{"formula": "KTl2PaF8", "sg": "I-4m2", "xc": "r²SCAN", "mn* parallel to the (001) plane [m_0]": 44}
{"formula": "C12H9ClN2O4", "sg": "P-1", "xc": "r2SCAN+rVV10", "effective electron mass at 2° to the a direction [m_0]": 0.87, "effective electron mass at 21° to the [01−1] direction [m_0]": 9.2, "effective electron mass at 13° to the [1−1−1] direction [m_0]": 17}